Computed values

At the MACE-MPA-0+D3(BJ) (machine-learned potential) level, Li3AuH4O4 [Cm] shows a heat of formation of -1.40 eV atom⁻¹.
At the PBE level, the Ag-In compound AgIn [P3m1] shows a heat of formation of 0.05 eV atom⁻¹.
At the PBE level, PtNiSi$_{2}$ (platinum nickel silicide) [Pmc2$_{1}$] shows a heat of formation of -0.59 eV atom⁻¹.
At the optB88-vdW level, SnGeSe4 [P2/m] (remark: doubtful: it includes the strain energy of another functional's geometry) shows a heat of formation of -0.20 eV atom⁻¹.
According to rev-vdW-DF2, NbTaCN [Pmm2] (remark: doubtful: it includes the strain energy of another functional's geometry) has a heat of formation of -0.92 eV atom⁻¹.
At the r²SCAN+D3(BJ) level, Li$_{5}$LaSi$_{4}$ (lithium lanthanum silicide) [P4/m] (remark: doubtful: it includes the strain energy of another functional's geometry) shows a heat of formation of -0.15 eV atom⁻¹.
According to PBE, Si3GeO8 [P3m1] has a heat of formation of -2.35 eV atom⁻¹.
At the r2SCAN level, ordered Sn$_{0.375}$Si$_{0.25}$Ge$_{0.375}$ [Cm] shows a heat of formation of 0.16 eV atom⁻¹.
At the LDA level, Al$_{2}$Ga$_{2}$NAs$_{2}$P [Cm] (remark: doubtful: it includes the strain energy of another functional's geometry) shows a heat of formation of -0.47 eV atom⁻¹.
At the PBE+D3(BJ) level, a sheet of YOI [P4/nmm] (1 layer) shows a heat of formation of -2.91 eV atom⁻¹.
At the MACE-MPA-0 (machine-learned potential) level, Fe3PtNi2 [C2/m] shows a heat of formation of -0.11 eV atom⁻¹.
At the PBEsol level, zinc phosphide [Ia$\bar{3}$] shows a heat of formation of -0.14 eV atom⁻¹. Experiment gives Zn3P2 (P42/nmc) a formation enthalpy of -165.3 kJ/mol, or -0.34271 eV/atom (298 K).
According to PBE, BaSbCl [Cc] has a heat of formation of -1.10 eV atom⁻¹.
According to PET-OMat-S (machine-learned potential), PtNiGe$_{2}$ (platinum nickel germanide) [P2$_{1}$/c] has a heat of formation of -0.37 eV atom⁻¹.
At the SevenNet-l3i5+D3(BJ) (machine-learned potential) level, HgSbAsO$_{6}$ [P312] shows a heat of formation of -1.14 eV atom⁻¹.
At the r²SCAN+rVV10 level, a 2D slab of LiBiCl$_{4}$ (lithium bismuth chloride) [C2/m] (1 ML) (remark: doubtful: it includes the strain energy of another functional's geometry) shows a heat of formation of -1.42 eV atom⁻¹.